Calculated properties

- CoZnTe2 [P-3m1], +1.5% uniaxial strain along [11-20]: GGA-PBEsol cell length a 4.199 Å, c lattice constant 5.111 Å, theoretical density 7.992 g/cc, mean NN distance 2.601 Å, d_min(Te–first shell) 2.647 Å, maximum distance from Te to its first-shell neighbors 2.843 Å
- SnGe5 [P3m1], P = 3 GPa: GGA-PBE cell length a 4.115 Å, c lattice constant 10.11 Å, theoretical density 5.399 g/cc, mean NN distance 2.485 Å, d_min(Ge–first shell) 2.452 Å, maximum distance from Ge to its first-shell neighbors 2.637 Å